Computed values

crystal & space group & functional & remark & magnetic moment [μB per atom] \\
\hline
Co11Lu3B4 & P6/mmm, No. 191 & r²SCAN & the magnetic order is undecided & 0.59 \\
Sn5Co3Si & C2/m, No. 12 & r²SCAN & the magnetic order is undecided & 0.17 \\
Ta8FeLi7O24 & P1, No. 1 & HSEsol & the magnetic order is undecided & 0.00 \\
Cu2ZnSiSe4 & I-42m & r²SCAN & - & 0.00 \\
Tl2Ca & P63/mmc, No. 194 & r²SCAN+rVV10 & - & 0.00 \\
Sc2Mg4C & R-3m & r²SCAN & the magnetic order is undecided & 0.10 \\
FeCu47Sn16 & Cm & r²SCAN & the magnetic order is undecided & 0.00 \\
Hf4Pt2In5 & P2/m & r²SCAN & - & 0.00 \\
Au4Th3Si4 & Immm, No. 71 & r²SCAN & - & 0.00 \\
ordered Mg0.2Zn0.8Se & P3m1, No. 156 & r²SCAN & - & 0.00 \\
SnPd14Mg & P4/mmm, No. 123 & r²SCAN & - & 0.00 \\
LiMg4ScP4O16 & P-1, No. 2 & r²SCAN & - & 0.00 \\